DFT results

DFT-r2SCAN run on intermetallic MnCo5Al6(010) surface (No. 65), terminated by Co2Al2 over MnCoAl2 finished: average surface stress (fxx + fyy)/2 (positive in tension) = 2.3 N/m
r²SCAN+rVV10 with HSE06 band edges run on MgZnTeSe (No. 160), Te-on-Se antisite defect (TeSe), at the allowed chemical potentials that minimize its formation energy (remark: Its formation energy is below zero at every Fermi level, so either the crystal takes up this defect in bulk, or a competing phase that would limit it isn't listed) finished: formation energy (charge 0, Fermi level at VBM) = -0.11 eV
DFT-r2SCAN run on Mg2OSe (Pmmn), (100) surface, ending in Mg2OSe over Mg2OSe finished: energy of occupied surface states above the valence band maximum = 0.23 eV, offset of the empty surface band minimum below the bulk CBM = 0.82 eV, average surface stress (fxx + fyy)/2 (positive in tension) = 0.9 N/m
r²SCAN with HSE06 band edges run on Cd2ZnO3 (cadmium zinc oxide) (No. 44), Cd-on-Zn antisite defect (CdZn), at the allowed chemical potentials that minimize its formation energy finished: formation energy (charge 0, Fermi level at VBM) = 0.34 eV